{"compound": "gaseous SiEtF2", "system": "name: ethyldifluorosilicon", "method": "ωB97M-V without VV10//ωB97X-D3(BJ)", "remark": "not checked against measurements", "electronic contribution to the mean static polarizability [Å³]": 8.05}
{"compound": "gaseous InF2I", "system": "name: difluoroiodoindium", "method": "ωB97M-V without VV10//ωB97X-D3(BJ)", "remark": "not checked against measurements", "electronic contribution to the mean static polarizability [Å³]": 9.81}
{"compound": "gaseous Y(OMe)", "system": "name: methoxoyttrium", "method": "ωB97M-V without VV10//ωB97X-D3(BJ)", "remark": "not checked against measurements", "electronic contribution to the mean static polarizability [Å³]": 22.1}
{"compound": "gaseous AlMe2(SiCl3)", "system": "name: dimethyl(trichlorosilyl)aluminium", "method": "ωB97M-V without VV10//ωB97X-D3(BJ)", "remark": "not checked against measurements", "electronic contribution to the mean static polarizability [Å³]": 18.0}
{"compound": "gaseous NHMe", "system": "name: methylaminyl radical", "method": "ωB97M-V without VV10//ωB97X-D3(BJ)", "remark": "not checked against measurements", "electronic contribution to the mean static polarizability [Å³]": 3.61}
{"compound": "gaseous SiH2(NMe2)", "system": "name: (dimethylamido)dihydridosilicon", "method": "ωB97M-V without VV10//ωB97X-D3(BJ)", "remark": "not checked against measurements", "electronic contribution to the mean static polarizability [Å³]": 10.7}
{"compound": "gaseous SnF4(PH3)", "system": "name: tetrafluoro(phosphine)tin", "method": "ωB97M-V without VV10//ωB97X-D3(BJ)", "remark": "not checked against measurements", "electronic contribution to the mean static polarizability [Å³]": 9.32}
{"compound": "gaseous SbOBr3", "system": "name: tribromooxoantimony", "method": "ωB97M-V without VV10//ωB97X-D3(BJ)", "remark": "not checked against measurements", "electronic contribution to the mean static polarizability [Å³]": 16.3}
{"compound": "gaseous Ti(NMe2)2(OH)2", "system": "name: bis(dimethylamido)dihydroxotitanium", "method": "ωB97M-V without VV10//ωB97X-D3(BJ)", "remark": "not checked against measurements", "electronic contribution to the mean static polarizability [Å³]": 17.8}
{"compound": "gaseous TeO(OH)2", "system": "name: dihydroxooxotellurium", "method": "ωB97M-V without VV10//ωB97X-D3(BJ)", "remark": "not checked against measurements", "electronic contribution to the mean static polarizability [Å³]": 7.19}
{"compound": "gaseous LaF", "system": "name: lanthanum monofluoride", "method": "ωB97M-V without VV10//ωB97X-D3(BJ)", "remark": "not checked against measurements; spin-contaminated", "electronic contribution to the mean static polarizability [Å³]": 24.7}
{"compound": "gaseous Hf(MeCp)2Me", "system": "name: methylbis(methylcyclopentadienyl)hafnium", "method": "ωB97M-V without VV10//ωB97X-D3(BJ)", "remark": "not checked against measurements", "electronic contribution to the mean static polarizability [Å³]": 26.9}
{"compound": "gaseous BCl(NEtMe)", "system": "name: chloro(ethylmethylamido)boron", "method": "ωB97M-V without VV10//ωB97X-D3(BJ)", "remark": "not checked against measurements", "electronic contribution to the mean static polarizability [Å³]": 11.8}
{"compound": "gaseous MoO2Cl(NH2)", "system": "name: amidochlorodioxomolybdenum", "method": "ωB97M-V without VV10//ωB97X-D3(BJ)", "remark": "not checked against measurements", "electronic contribution to the mean static polarizability [Å³]": 10.1}
{"compound": "gaseous Sn(OAc)", "system": "name: (acetato)tin", "method": "ωB97M-V without VV10//ωB97X-D3(BJ)", "remark": "not checked against measurements", "electronic contribution to the mean static polarizability [Å³]": 11.7}
{"compound": "gaseous MoSF4", "system": "name: tetrafluorosulfidomolybdenum", "method": "ωB97M-V without VV10//ωB97X-D3(BJ)", "remark": "not checked against measurements", "electronic contribution to the mean static polarizability [Å³]": 9.18}
{"compound": "gaseous ZnMe2(py)", "system": "name: dimethyl(pyridine)zinc", "method": "ωB97M-V without VV10//ωB97X-D3(BJ)", "remark": "not checked against measurements", "electronic contribution to the mean static polarizability [Å³]": 17.5}
{"compound": "gaseous GaEt2Cl", "system": "name: chlorodiethylgallium", "method": "ωB97M-V without VV10//ωB97X-D3(BJ)", "remark": "not checked against measurements", "electronic contribution to the mean static polarizability [Å³]": 13.9}
{"compound": "gaseous TeHPh", "system": "name: hydrido(phenyl)tellurium", "method": "ωB97M-V without VV10//ωB97X-D3(BJ)", "remark": "not checked against measurements", "electronic contribution to the mean static polarizability [Å³]": 16.6}
{"compound": "gaseous B(NMe3)", "system": "name: (trimethylamine)boron", "method": "ωB97M-V without VV10//ωB97X-D3(BJ)", "remark": "not checked against measurements", "electronic contribution to the mean static polarizability [Å³]": 12.3}
{"compound": "gaseous InHI", "system": "name: hydridoiodoindium", "method": "ωB97M-V without VV10//ωB97X-D3(BJ)", "remark": "not checked against measurements", "electronic contribution to the mean static polarizability [Å³]": 12.3}
{"compound": "gaseous Ni(MeCp)(OH)", "system": "name: hydroxo(methylcyclopentadienyl)nickel", "method": "ωB97M-V without VV10//ωB97X-D3(BJ)", "remark": "not checked against measurements", "electronic contribution to the mean static polarizability [Å³]": 14.0}
{"compound": "gaseous Zn(NCO)", "system": "name: (isocyanato)zinc", "method": "ωB97M-V without VV10//ωB97X-D3(BJ)", "remark": "not checked against measurements", "electronic contribution to the mean static polarizability [Å³]": 7.92}
{"compound": "gaseous GaMe2(dmp)", "system": "name: (3-dimethylaminopropyl)dimethylgallium", "method": "ωB97M-V without VV10//ωB97X-D3(BJ)", "remark": "not checked against measurements", "electronic contribution to the mean static polarizability [Å³]": 18.3}
{"compound": "gaseous Mo(MeCp)2", "system": "name: bis(methylcyclopentadienyl)molybdenum", "method": "ωB97M-V without VV10//ωB97X-D3(BJ)", "remark": "not checked against measurements", "electronic contribution to the mean static polarizability [Å³]": 24.3}
{"compound": "gaseous NbF4Cl", "system": "name: chlorotetrafluoroniobium", "method": "ωB97M-V without VV10//ωB97X-D3(BJ)", "remark": "not checked against measurements", "electronic contribution to the mean static polarizability [Å³]": 8.26}
{"compound": "gaseous ReO(NH2)", "system": "name: amidooxorhenium", "method": "ωB97M-V without VV10//ωB97X-D3(BJ)", "remark": "not checked against measurements", "electronic contribution to the mean static polarizability [Å³]": 9.23}
{"compound": "gaseous AlH2(NEtMe2)", "system": "name: (ethyldimethylamine)dihydridoaluminium", "method": "ωB97M-V without VV10//ωB97X-D3(BJ)", "remark": "not checked against measurements", "electronic contribution to the mean static polarizability [Å³]": 15.9}
{"compound": "gaseous Ru(OH)2", "system": "name: dihydroxoruthenium", "method": "ωB97M-V without VV10//ωB97X-D3(BJ)", "remark": "not checked against measurements", "electronic contribution to the mean static polarizability [Å³]": 6.92}
{"compound": "gaseous Fe(CO)2(NO)2", "system": "name: dicarbonyldinitrosyliron", "method": "ωB97M-V without VV10//ωB97X-D3(BJ)", "remark": "not checked against measurements; spin-contaminated", "electronic contribution to the mean static polarizability [Å³]": 14.5}
{"compound": "gaseous IrCp", "system": "name: (cyclopentadienyl)iridium", "method": "ωB97M-V without VV10//ωB97X-D3(BJ)", "remark": "not checked against measurements", "electronic contribution to the mean static polarizability [Å³]": 15.4}
{"compound": "gaseous SiClI3", "system": "name: chlorotriiodosilane", "method": "ωB97M-V without VV10//ωB97X-D3(BJ)", "remark": "not checked against measurements", "electronic contribution to the mean static polarizability [Å³]": 21.1}